Computed values

compound & symmetry & case & functional & remark & result \\
\hline
TiNbSi4 & F222 & -3.6% biaxial strain in the (010) plane & RPBE & - & density of states within about 0.2 eV of the Fermi level 0.264 states/eV per atom \\
rhombohedral Ga$_3$Al$_2$N$_2$As$_3$ & R3m, no. 160 & uniaxial strain ε = -0.75% along [0001] & DFT-PBE & - & density of states within about 0.2 eV of the Fermi level 0.085 states/eV per atom; energy relative to the unstrained cell 0.548 meV/atom; uniaxial stress, positive in tension -1.232 GPa \\
cubic HfZr$_2$Al & Fm$\bar{3}$m, no. 225 & - & WC & - & density of states within about 0.2 eV of the Fermi level 1.401 states/eV per atom; mean Fermi velocity 2.527 10⁵ m/s \\
AgCuSnSe3 & Cm & +1.5% uniaxial strain along [100], other dimensions held & PBE+D3 & - & density of states within about 0.2 eV of the Fermi level 0.107 states/eV per atom; energy relative to the unstrained cell 1.566 meV/atom; uniaxial stress, positive in tension 1.274 GPa \\
monoclinic Ru$_2$CuAl$_6$ & C2/m, no. 12 & +4.5% shear, axes [010] and [100] & DFT-r2SCAN & - & density of states within about 0.2 eV of the Fermi level 0.186 states/eV per atom; energy relative to the unstrained cell 12.10 meV/atom; shear stress 6.253 GPa \\
NbW3CrN5 & P3m1 & -1.5% biaxial strain in the (0001) plane, other dimensions held & DFT-PBEsol & - & density of states within about 0.2 eV of the Fermi level 0.544 states/eV per atom; spin polarisation near the Fermi level 11.76 % \\
trigonal CuGe$_2$SnO$_5$ & P3m1, no. 156 & - & DFT (LDA) & doubtful: it relaxed to a cell whose proportions differ from the given one's by over 8% & density of states within about 0.2 eV of the Fermi level 0.298 states/eV per atom \\
monoclinic PdNi$_3$Sn$_2$Si$_2$ & Pm, no. 6 & -1.5% equibiaxial strain in (001), other strain components zero & WC & - & density of states within about 0.2 eV of the Fermi level 0.456 states/eV per atom; energy relative to the unstrained cell 6.556 meV/atom; mean in-plane stress, positive in tension -4.835 GPa \\